First-principles data

With r2SCAN+rVV10, we obtain for the band of the symmetric N-C stretch of CH3 bonded to N (2 modes per cell) at the reacting site after the step O-H* + Mo(NMe2)4 → O-Mo(NMe2)3* + HNMe2 on alpha-cristobalite SiO2 (101) surface carrying 4.9 × 10¹⁴ single silanols/cm² (supercell cross-section 1.6 nm²) (remark: such values missed their lab check in r2SCAN+rVV10; the product may have lower forms) an ω_harm (lowest mode of the band) of 921 cm-1, a harmonic wavenumber of the highest mode in the band of 939 cm-1, a ν̃_harm (E ⊥ surface) of 921 cm-1 and a ν̃_harm for in-plane polarised light of 930 cm-1.